First-principles data

Compound; Space group; Case; Method; Remark; Result
amorphous Si3N4 with 4.3 NH2 and 4.3 NH per nm²; -; "reaction BuSH → SBu* + H* (by S-H scission, opening one of the surface's Si-N bonds; BuSH = butanethiol), 1.16 nm² cell, gas at 10 Pa"; transition-state theory on ωB97M-V//r2SCAN+rVV10; "r2SCAN+rVV10 missed its lab check on sticking probabilities; its edge-sharing tetrahedra may be unusually reactive; one patch of a glass that a learned potential made; the product can fall back, so it assumes a further step that takes 1 s; the slab has a lower form; with estimated vibrations"; "lg(r_net / s⁻¹) per site, competing pathways excluded, T = 150 °C -6.8; lg(r_net / s⁻¹) per site, competing pathways excluded, T = 250 °C -8.3; lg(r_net / s⁻¹) per site, competing pathways excluded, T = 350 °C -9.2; lg(r_net / s⁻¹) per site, competing pathways excluded, T = 450 °C -9.9"
the aqueous cleavage of the Sn-O bond of Sn(OH)3-OSn(OH)3 (a cluster model of SnO2) by HF2⁻ with NH4⁺; -; 3 further explicit waters, etchant at 1 mol/L, its parts already together, a path on which the metal first binds the new group; ωB97M-V/SMD//B3LYP-D4; "this method missed its lab check; includes the metal's uptake of water; the metal may hold too few waters; forms with a further bridge, which can be much lower, were left out"; "complexation free energy at 25 °C (reactant complex minus separated reactants) -53.5 kJ mol⁻¹; ΔG‡(TS1) vs. separated reactants (Sn–F formation + H transfer, 25 °C) -37.3 kJ mol⁻¹; free energy of intermediate 1 (bond not yet cleaved, new ligand other than water bound to the metal) at 25 °C with respect to the separated reactants -100.5 kJ mol⁻¹; relative Gibbs energy of TS2 at 25 °C (forming Sn–F bond, 2 H transfers, separated reactants = 0) -55.8 kJ mol⁻¹; free energy of intermediate 2, with the bond unbroken and a new non-aqua ligand on the metal centre, relative to the isolated reactants at 25 °C -128.3 kJ mol⁻¹; Gibbs energy ΔG of the Sn–O bond-breaking transition state TS3 at 25 °C referenced to infinitely separated reactants -74.1 kJ mol⁻¹"
rhodium; No. 225; free-standing (111) nanofilm (thickness 1.76 nm), 8-atomic-layer slab, ordered H adsorption on the top side at 8 × 10¹⁴ atoms/cm², conduction along [10-1] at 300 K, site-projected within atomic spheres; DFT-r2SCAN; "magnetic here, unlike the bulk, perhaps spuriously; functionals differ widely on its moments"; "ballistic conductance projected onto layer 6 from the top, normalized to the total 11.3 %; ballistic conductance projected onto layer 7 from the top, normalized to the total 12.9 %; ballistic conductance projected onto layer 8 from the top, normalized to the total 13.6 %"
hydrolysis of the B–F bond in [B(OH)F₂–F]⁻ by H2O in aqueous solution; -; 3 further explicit waters, in pure water, dissociative path; ωB97M-V/C-PCM//B3LYP-D4; "this method missed its lab check; no saddle was found, so a constrained structure stands in for it"; Gibbs energy of the first transition state relative to the separated reactants (B-F breaks, 25 °C) 95.3 kJ/mol
SiH₂Cl₂/InP(110), clean surface; -; coverage 0.68 per nm², reacted: split into SiH2Cl (on P) and Cl (on In), 1 Si-Cl bond opened; rev-vdW-DF2//r2SCAN+rVV10; "the same calculation in r2SCAN+rVV10 missed its lab check; other products may be lower"; energy of reactive adsorption from the gas phase, negative for exothermic adsorption -1.17 eV
bare Si(100), with buckled dimers (p(2×2)) versus amorphous Si2N2O with 1.7 NH2, 3.4 OH and 3.4 NH per nm²; -; initial uptake of Si2H6 with no inhibitor, precursor partial pressure 10 Pa; transition-state theory on HSE06-D3(BJ)//r2SCAN+rVV10 (no better than guessing on published processes); "r2SCAN+rVV10 missed its lab check on sticking probabilities; first steps on ideal surfaces, not a film's selectivity; one patch of a glass that a learned potential made; the slab has a lower form; this approach missed its lab check on selectivity"; log10 of the ratio of the uptake rate on bare Si to that on Si₂N₂O at 400 °C 9.6
the gas-phase reaction Sc(mmp)3 → Sc(mmp)2 + mmp; -; mmp: 1-methoxy-2-methyl-2-propoxo; a collision-limit estimate on r2SCAN-D4//PBE0-D3(BJ); not checked against measurements; "log10 of an upper bound on the high-pressure rate constant in s⁻¹ at 200 °C -34.7; log10 of an upper bound on the high-pressure rate constant in s⁻¹ at 300 °C -24.8; log10 of an upper bound on the high-pressure rate constant in s⁻¹ at 400 °C -17.9"
a-In–Ga–Zn–O with cation ratio In:Ga:Zn = 3:2:1; -; "Ga atom (bonded to 5 O; 2.51 Å from the defect) at interstitial H (charge -1; as a hydroxyl; nearest metals Zn at 2.3 Å, Ga at 2.5 Å, In at 2.7 Å, In at 2.7 Å and In at 2.7 Å)"; DFT-r2SCAN; "not checked against measurements; a learned potential made the glass; it may ionize in a larger cell; metals trap two of the electrons, and in HSE06 such forms are almost never as stable as charge +1; includes a lasting rearrangement of the glass; without the cell's charged background, about 0.2 eV higher per unit of positive charge; with the core hole its sign may differ"; "initial-state gallium 1s core-electron binding energy minus its mean value in the film without defects -0.10 eV; Ga 1s binding energy shift without final-state effects, relative to the same atom in the absence of the defect -0.01 eV"
reaction Si2* → 2 Si* on Si-terminated tetragonal MoSi2(112); -; -; harmonic transition-state theory on rev-vdW-DF2; "this method missed its lab check on barriers; the surface itself rearranges; the saddle has no imaginary mode on a rigid slab"; "log10 kf(200 °C) in s⁻¹ 10.7; log10 kf(300 °C) in s⁻¹ 11.1; log10 kf(400 °C) in s⁻¹ 11.4"
InGaZnO₄ in the amorphous phase; -; "Zn atom (bonded to 4 O; 3.14 Å from the defect) at an O vacancy holding one H (charge +1; as H on metal; the missing O was bonded to 2 In and 2 Zn; nearest metals In at 2.0 Å, Zn at 2.2 Å, Zn at 2.2 Å, In at 2.6 Å and Zn at 3.2 Å)"; DFT-r2SCAN; "such values missed their lab check; a learned potential made the glass"; "C_Q (e²qQ/h) of ⁶⁷Zn 23.5 MHz; asymmetry ηQ of the quadrupole coupling tensor 0.42"
amorphous Ga-Zn oxide (Ga:Zn = 2:1); -; Ga atom (bonded to 4 O at 1.80 to 1.87 Å), defect-free, quenched sample 2; DFT-r2SCAN; "such values missed their lab check; a learned potential made the glass"; "NQCC C_Q for Ga-71 -14.9 MHz; asymmetry ηQ of the quadrupole coupling tensor 0.16"
hydroxylated m-HfO₂(-111) with 2.3 terminal and 2.3 bridging OH groups per nm²; -; "reaction O-HfI3* + H2O → O-HfI2(OH)* + HI (co-reactant's ligand exchange; following O-H* + HfI4 → O-HfI3* + HI; the grafted Hf is bonded to two O and one OH of the surface), 1.31 nm² surface cell"; transition-state theory on rev-vdW-DF2//r2SCAN+rVV10; "r2SCAN+rVV10 missed its lab check on barriers; the barrier may be largely the molecule's release from another site; the products lie above the transition state"; "log10 of the reaction rate per free site in s⁻¹ from the gas at 1 Torr and 400 °C 4.9; lg(k/s⁻¹), adsorbed state → TS, at 100 °C -2.1; lg(k/s⁻¹), adsorbed state → TS, at 200 °C 1.2; lg(k/s⁻¹), adsorbed state → TS, at 300 °C 3.4; lg(k/s⁻¹), adsorbed state → TS, at 400 °C 5.0"
the aqueous cleavage of the Al-O bond of Al(OH)2(H2O)-OSi(OH)3 (a cluster model of a silicate of Al) by two HF; -; 3 further explicit waters, etchant at 1 mol/L, its parts already together, a path on which the metal first binds the new group; B3LYP-D4/C-PCM; "this method missed its lab check; the metal has fewer neighbors than in many solids, so may react far more easily than its film; the metal may hold too few waters; ωB97M-V's barriers on metals are below measured ones; forms with a further bridge, which can be much lower, were left out"; Gibbs free energy rise ΔG (25 °C, between the two barrier-defining points of ωB97M-V) 37.8 kJ mol⁻¹
single Mo adatom on Cu(111) with 0.25 ML Ag substituted into the top layer; -; -; transition-state theory on RPBE with r2SCAN+rVV10's prefactor; "not checked against measurements; the added element's arrangement is assumed"; "single-path hopping rate in the most favourable direction at 25 °C 3.7e+06 s⁻¹; single-path hopping rate in the most favourable direction at 100 °C 5.3e+07 s⁻¹; single-path hopping rate in the most favourable direction at 250 °C 1.1e+09 s⁻¹; single-path hopping rate in the most favourable direction at 400 °C 6e+09 s⁻¹"
Mo in place of one Si atom 3.0 Å below the Si-terminated NiSi2(111) surface; -; Mo relaxes off the site; rev-vdW-DF2; this method missed its lab check on pure metals; "reaction energy ΔE for host + Mo(s) → Mo-substituted host + Si(s) 0.97 eV; segregation energy ΔE_seg referenced to a like site 4.6 Å beneath the surface (negative values favour this site) 0.14 eV"
t-Hf₀.₅Zr₀.₅O₂:Sm (P42/nmc) with 12.5% Sm on the cation sublattice and 3.12% charge-compensating V_O on the O sublattice; -; no applied stress, one SQS realization with cell contents Hf₁₄Zr₁₄Sm₄O₆₂; DFT-HSE06; "the same calculation in r2SCAN+rVV10 missed its lab check; the tetragonal cell is distorted, and is tetragonal only on average; nearer to cubic than to tetragonal"; "average clamped static dielectric constant 30.0; minimum principal value of the static relative permittivity tensor at fixed strain 25.7; intermediate principal clamped static permittivity ε^S 30.0; largest principal static εr at constant strain 34.2"
gas-phase dissociative ionization e⁻ + AlMe2(O2CH) → AlMe2 + O2CH⁺ (rearranged) + 2 e⁻; -; -; B2GP-PLYP-D3(BJ)//ωB97X-D3(BJ); not checked against measurements; thermochemical threshold Eth(0 K) 13.49 eV
freestanding (010)-oriented brookite (Pbca) TiO₂ film 7 cation layers thick; -; bare slab, Miller indices for a 9.2 × 5.4 × 5.1 Å cell; r2SCAN+rVV10; not checked against measurements; "surface formation energy (mean of both faces) 1.28 J/m²; size of the vacuum-level shift from one face to the other 0.01 eV"
divanadium hydride; No. 12; cell setting with b < a < c; PBEsol + Boltzmann transport with electron-phonon scattering; "the same calculation in r2SCAN missed its lab check on Hall coefficients for a constant mean free path; the lattice has imaginary phonons at 295 K in one or more functionals"; "directionally averaged low-field Hall coefficient R0 at T = 295 K 1.55 ×10⁻¹⁰ m³/C; 295 K Hall mobility calculated from directional means (phonon scattering only) 8.2 cm² V⁻¹ s⁻¹"
a-In–Ga–Zn–O with cation ratio In:Ga:Zn = 4:1:1; -; "In atom (bonded to 4 O; to 5 O without the defect; 2.27 Å from the defect) at an O vacancy holding one H (charge -1; as H on metal; the missing O was bonded to 1 In and 2 Ga; nearest metals Zn at 1.7 Å, In at 1.8 Å, In at 2.3 Å, In at 2.4 Å and Ga at 3.5 Å)"; LAK on r2SCAN geometries; "such values missed their lab check, which had only other elements; a learned potential made the glass; metals trap two of the electrons, and in HSE06 such forms are almost never as stable as charge +1"; ¹¹⁵In nuclear quadrupole coupling constant (C_Q) 271 MHz
zinc-blende InAs; F-43m; interstitial W; r2SCAN+rVV10; "the spin is unsure; a lower state may be missing"; "no. of unpaired e⁻ (charge +2) 2; μ_W in the PAW sphere at defect charge state q = +2 1.45 μ_B"
the transition state in the aqueous oxidation of the Si-H bond of Si(SiH3)3-H (a cluster model of silicon) by H2O2 with HF; -; "3 further explicit waters, etchant at 1 mol/L, its parts already together, one-step oxidation; at this point: Si-O forms, H-O forms, Si-H breaks, O-O breaks and 4 H transfers"; B3LYP-D4/C-PCM; -; "r(Si–H_leaving) 1.602 Å; magnitude of the imaginary wavenumber 928 cm-1; bond-forming Si–O distance 2.898 Å; ∠(forming bond, bond to LG) 10 degrees"
the gas-phase dissociative ionization e⁻ + GaF3(SMe2) → GaF3⁺ + Me2S + 2 e⁻; -; -; PBE0-D3(BJ)//ωB97X-D3(BJ); not checked against measurements; thermochemical threshold Eth(0 K) 15.02 eV
gas-phase reaction Ir(hfac)(C2H4)2 → Ir(hfac)(C2H4) + C2H4; -; hfac: hexafluoroacetylacetonato; a collision-limit estimate on PBE0-D3(BJ); not checked against measurements; "log10 of an upper bound on the high-pressure rate constant in s⁻¹ at 200 °C -6.7; log10 of an upper bound on the high-pressure rate constant in s⁻¹ at 300 °C -2.1; log10 of an upper bound on the high-pressure rate constant in s⁻¹ at 400 °C 1.0"
Hf₅NiSn₃; No. 193; r²SCAN geometry; r2SCAN + Boltzmann transport with a constant mean free path; "this method missed its lab check; a component's sign depends on the scattering that is assumed; the bands' parts of the mean Hall coefficient nearly cancel, so unequal scattering could change even its sign; so anisotropic that a polycrystal's value can lie far from the mean"; "low-field Hall coefficient R0 for H ∥ a at T = 295 K -0.879 ×10⁻¹⁰ m³/C; RH (ordinary, B → 0, B ∥ c, T = 295 K, negative if electron-like) 0.106 ×10⁻¹⁰ m³/C; directionally averaged low-field Hall coefficient R0 at T = 295 K -0.551 ×10⁻¹⁰ m³/C"
polar orthorhombic (Pca21) Hf₀.₅Zr₀.₅O₂ with Lu on 6.25% of the cation sites and compensating vacancies on 1.56% of the O sites; -; film orientation (001), -2% biaxial strain, Hf₁₅Zr₁₅Lu₂O₆₃ simulation cell, one quasi-random structure; DFT-r2SCAN; not checked against measurements; "average clamped static dielectric constant 21.7; clamped out-of-plane dielectric constant of the film (static) 24.0; average ion-clamped dielectric constant ε∞ 4.82; static dielectric constant for E ∥ a (long axis), clamped cell 18.9; b-axis static k value at fixed strain 22.3; ε33^S (static, polar axis c) 24.0"
fluorinated alpha-Al₂O₃(0001), 10.2 F/nm²; -; reaction Al(acac)2* + F* + Hacac(g) → Al(acac)3* + HF(g) at a top Al atom (originally bonded to 3 F and 3 O), 1.37 nm² supercell with the surface rebuilt; r2SCAN+rVV10; "not checked against measurements; a state may be metastable; crowded by its periodic images; the starting site has a lower form; the surface has many rebuilt forms, and lower ones may exist"; energy of reaction for ligand uptake 0.17 eV
bare C54-TiSi2(001); -; "reaction MoCl5 → MoCl4* + Cl* at a full inhibitor layer of trimethoxy(propyl)silane (bound by Si(nPr)(OMe)3 → SiC5H13O2* + CH3O*; 1.3 per nm²), 1.57 nm² cell"; rev-vdW-DF2//r2SCAN+rVV10; "not checked against measurements; an unconfirmed saddle; other bonds change too; the inhibitors move aside, over an unknown barrier; the slab has a lower form"; "transition-state level, with the zero of energy at the separated reactants -4.93 eV; ΔETS, inhibited minus uninhibited surface, each at its best site 1.87 eV"
reaction Ir(CH3C(O)CHC(CH2)O)(CO)2* → Ir(CO)2* + CH3C(O)CHC(CH2)O* on Si-terminated IrSi(011) (axes b < a < c); -; -; harmonic transition-state theory on r2SCAN+rVV10//rev-vdW-DF2; "the same calculation in rev-vdW-DF2 missed its lab check on barriers; a bond is so stretched that an adsorbate may be little more than its pieces"; "log10 kf(200 °C) in s⁻¹ 6.1; log10 kf(300 °C) in s⁻¹ 7.2; log10 kf(400 °C) in s⁻¹ 8.0"
Al(C₂H₅)₃* + NiCl₂* → Al(C₂H₅)₃Cl* + NiCl* on NiAl(110) (Al/Ni termination); -; -; rev-vdW-DF2; "this method missed its lab check; the saddle is only one stage's, and another may be higher; DFT didn't follow the whole path"; activation energy relative to the separately adsorbed reactants 0.89 eV
gaseous MnI2; -; name: manganese diiodide; B2GP-PLYP-D3(BJ)//ωB97X-D3(BJ); "not checked against measurements; includes a large, rough spin-orbit shift"; ionization energy without geometry relaxation 9.28 eV
zinc oxide; -; B replacing Zn, defect charge of +1; DFT-r2SCAN; -; "on-site force constant of B along the softest direction 20.8 eV/Å²; intermediate principal value of the onsite force-constant tensor Φii of the boron atom 20.8 eV/Å²; largest eigenvalue of the on-site force-constant matrix of B 21.2 eV/Å²"